2H-tungsten diselenide, point defect Mo_W, 2H polytype, at the measured lattice, charge 0, atom: Se with 1 Mo at 2.52 Å and 2 W at 2.52 Å, 2.5 Å from the defect / PBEsol ΔSCF on r2SCAN geometries (remark: such values missed their lab check, which had only other elements) / Se 3d core-level binding energy shift from the defect-free crystal: -0.04 eV